Computed values

crystal & case & method & shortest bond from the adsorbed Al to the surface's N [Å] & shortest bond from the adsorbed Al to the surface's Al [Å] & shortest bond from the adsorbed C to the surface's Al [Å] \\
\hline
clean AlN(11-20) & reaction AlCH3(g) → AlCH3* (adsorption of a growth species), 1.07 nm² cell & r2SCAN+rVV10 & 1.90 & 2.65 & 2.13 \\